## LaMoO4 (I41/amd), keeping the GdMoO4 lattice
PBEsol+DMFT results
largest lasting moment of a d shell in the paramagnet: 0.826 μB
largest instantaneous moment of a d shell: 1.632 μB

## Ni6SiSb (P4/mmm)
BLYP results
density of states within about 0.2 eV of the Fermi level: 0.647 states/eV per atom

## PbGe3Si14C2 (Pm), +1% biaxial strain in the (100) plane
HSE06 results
theoretical band gap: 0.16 eV

## HfCoSi (Pnma), (010) in-plane biaxial strain of +2%
rMS-RPBEl results
density of states within about 0.4 eV of the Fermi level: 0.660 states/eV per atom

## Co3Pb (Cmcm)
PET-OMat-S (machine-learned potential) results
lowest optical phonon at the zone centre (negative if imaginary): 54.96 cm⁻¹

## Na3AsS4 (Pmn21)
PBE0 results
theoretical band gap: 4.20 eV

## Ba4Zn2N2AsP (Pm)
HSE06 results
mean distance from the Ba site to its first shell of neighbours: 2.788 Å

## scheelite SrWO4
mBJ results
electron effective mass: 4.00 electron masses

## NaMgSb (P4/nmm)
GW (G0W0 from LDA) results
theoretical smallest direct gap: 1.767 eV

## Mn2FePtNi2 (P4mm)
PBEsol results
lattice constant a: 2.718 Å
lattice constant c: 10.02 Å
density: 10.73 g/cm³
mean distance to the nearest neighbour: 2.512 Å

## ScGaF6 (R-3)
GW (G0W0 from r2SCAN) results
theoretical band gap: 11.33 eV

## Mo5W4 (P-3m1)
PET-OMat-S (machine-learned potential) results
remark: without LO-TO splitting
highest zone-center phonon: 240 cm⁻¹